DFT results

r2SCAN+rVV10 with HSE06 band edges predicts that interstitial H in Ba2MgAs2 (space group Cmc21) has a (+1/-1) thermodynamic transition level above the valence band edge of 0.72 eV and a (+1/-1) thermodynamic transition level below the conduction band edge of 0.74 eV.
r2SCAN gives α-Cu₃V₂O₈(010) (space group P1̄, triclinic) (terminated by O (out of VO₂) over VO (out of VO₂) and CuO) a vertical relaxation of surface oxygen (negative towards the centre of the slab) of 0.06 Å.
r2SCAN with HSE06 band edges gives a Fe interstitial defect (Feᵢ) in corundum (Al₂O₃) (remark: further charges may be stable) an emission FWHM at 300 K for electron capture in charge state +3 of 0.77 eV.
r2SCAN predicts that the (100) surface of Au2TiAl (space group Fm-3m) (ending in half a plane of Au over TiAl) has a half the trace of the surface stress tensor (tensile positive) of 1.5 N/m.